First-principles data

- orthorhombic Cr3GeC in No. 63: DFT (r2SCAN) net magnetic moment 0.0 μB/atom
- C15 Co2Hf in No. 227: DFT (r2SCAN) net magnetic moment 0.7 μB/atom
- monoclinic As16S17 in No. 3: HSE06+D3 net magnetic moment 0.0 μB/atom
- hexagonal PbPt8LaB2 in No. 191: DFT (r2SCAN) net magnetic moment 0.0 μB/atom